vacant O site in low-density amorphous InGaZnO$_4$ (mass density 4.75 g/cm³), realization no. 6 of the 168-atom cell, electron chemical potential at the CBM, atomic reference ½O$_2$ / r2SCAN (remark: a learned potential made the glass; not checked against measurements) / lowest formation energy plus long-range migration barrier (charge +2): 4.23 eV